{"formula": "bixbyite In2O3", "sg": "Ia-3", "case": "Ga_In–N_O complex, charge +3, spin 1, on the In site with 6 O at a mean 2.19 Å, about C1 symmetry, nucleus: In with 5 O at 2.09 to 2.17 Å, 2.87 Å from the atom with the most spin", "xc": "DFT-HSE06", "remark": "the ground state is unsure; the isotropic part lacks core polarization", "¹¹⁵In isotropic hyperfine constant [MHz]": -19.2, "¹¹⁵In dipolar hyperfine coupling T (A∥ = A_iso + 2T) [MHz]": 2.44}
{"formula": "InGaZnO4", "sg": "P2/m", "case": "Mg on Zn's site next to W on In's site, Ga and Zn ordered in rows, charge +1, spin 1, on the In site with 6 O at a mean 2.19 Å, about C1 symmetry, nucleus: In with 6 O at 2.15 to 2.23 Å, 3.32 Å from the atom with the most spin", "xc": "r²SCAN on HSE06 geometries", "remark": "sensitive to the k-mesh; the isotropic part lacks core polarization", "¹¹⁵In isotropic hyperfine constant [MHz]": 317, "¹¹⁵In dipolar hyperfine coupling T (A∥ = A_iso + 2T) [MHz]": 2.56}
{"formula": "InP", "case": "N_P–P_In complex, charge +1, spin 1/2, about C3v symmetry, nucleus: In with 4 P at 2.55 to 2.56 Å, 4.43 Å from the atom with the most spin, mean of 3 alike", "xc": "DD-PBE0 on HSE06 geometries", "remark": "this charge is never the stable one; the isotropic part lacks core polarization", "¹¹⁵In isotropic hyperfine constant [MHz]": -8.24, "¹¹⁵In dipolar hyperfine coupling T (A∥ = A_iso + 2T) [MHz]": -0.27}